Computed values

When TaVO4 (C2/m) is calculated with r2SCAN+U, the bulk over shear modulus is 2.84, the longitudinal sound speed is 6.58 km/s, the transverse sound speed is 3.22 km/s, the mean sound speed is 3.62 km/s, the Debye temperature is 461 K and the minimum lattice thermal conductivity is 1.3 W/(m K).
We ran r2SCAN+rVV10 on monoclinic C26H39Cl2N2O4Y (#5) and found that its bulk over shear modulus is 2.55, its longitudinal sound speed is 3.48 km/s, its transverse sound speed is 1.76 km/s, its mean sound speed is 1.98 km/s, its Debye temperature is 284 K and its minimum lattice thermal conductivity is 0.91 W/(m K).
When cubic FeMoRuZn (#216) is calculated with r²SCAN (remark: metallic, and in good metals electrons carry most of the heat), the bulk over shear modulus is 3.27, the longitudinal sound speed is 5.42 km/s, the transverse sound speed is 2.52 km/s, the mean sound speed is 2.84 km/s, the Debye temperature is 354 K and the minimum lattice thermal conductivity is 1.0 W/(m K).
When 6H-BaO3Ru is calculated with r²SCAN (remark: metallic, and in good metals electrons carry most of the heat), the bulk over shear modulus is 2.38, the longitudinal sound speed is 5.69 km/s, the transverse sound speed is 2.95 km/s, the mean sound speed is 3.30 km/s, the Debye temperature is 413 K and the minimum lattice thermal conductivity is 1.1 W/(m K).